Simulation summary

[r²SCAN] orthorhombic Hf6Ir5Mn in No. 71: ΔHf = -0.83 eV per atom
[r2SCAN+rVV10] monoclinic Ac2ScSe6Tl3 in No. 12: ΔHf = -1.55 eV per atom
[r²SCAN] orthorhombic As2GeZr3 in No. 71: ΔHf = -1.15 eV per atom
[r2SCAN+rVV10] C14H12N2NiO2 in P21/c: ΔHf = -0.15 eV per atom